{"formula": "a free-standing (010) film of 6 cation layers cut from monoclinic (P21/c) ZrO2", "case": "with 1 HCl taken up on each face per 27 Å² cell", "xc": "LDA on r2SCAN+rVV10 geometries", "remark": "not checked against measurements; sensitive to the arrangement of H", "absolute difference in E_vac between the top and bottom surfaces [eV]": 0.00}
{"formula": "a free-standing (111) film of 5 cation layers cut from cubic (Fm-3m) HfO2", "case": "with 2 H2O taken up on each face per 44 Å² cell", "xc": "PBEsol on r2SCAN+rVV10 geometries", "remark": "not checked against measurements; the film left that phase as it relaxed, and what it became depends on the search; sensitive to the arrangement of H", "absolute difference in E_vac between the top and bottom surfaces [eV]": 0.00}
{"formula": "free-standing (-111) slab of monoclinic (P21/c) Hf0.5Zr0.5O2 with 5 cation layers", "case": "Hf/Zr alternating plane by plane, after adsorption of 1 HF per side per 44 Å² cell", "xc": "PBEsol on r2SCAN+rVV10 geometries", "remark": "not checked against measurements; sensitive to the arrangement of H", "absolute difference in E_vac between the top and bottom surfaces [eV]": 0.08}